1. intermetallic CaCuIn2 (Cmcm), at 1 GPa: PBEsol minimum optical phonon frequency ω_min at the Γ point (imaginary modes negative) 70.38 cm^-1
2. SrAl4O7 (C2/c), +2% uniaxial strain along [010], other dimensions held: r²SCAN minimum optical phonon frequency ω_min at the Γ point (imaginary modes negative) 100.5 cm^-1, average high-frequency dielectric constant 2.652, long-wavelength index of refraction (isotropic average) 1.629 [measured: unstrained SrAl4O7 (C2/c): refractive index = 1.614 (at 589 nm, least principal value)]